Computed values

Cd5Zn2Se3Te4 (R3m)
functional: MACE-MPA-0 (machine-learned potential)
enthalpy of formation: -0.55 eV atom⁻¹

CoNi3 (I4/mmm)
functional: r2SCAN
enthalpy of formation: 0.00 eV atom⁻¹